{"compound": "monoclinic BiSb3Se2Te3S", "space_group": "Cm", "system": "+1.2% shear deformation between [010] and [100]", "method": "PBE+D3(BJ)", "energy relative to the unstrained structure [meV per atom]": 0.339, "shearing stress (τ) [GPa]": 0.311}
{"compound": "La2Cu2I", "space_group": "P-6m2", "system": "on the lattice of La2Ni2I", "method": "PBE", "electronic DOS in a window of about ±0.2 eV centered on the Fermi energy [states/eV per atom]": 0.739}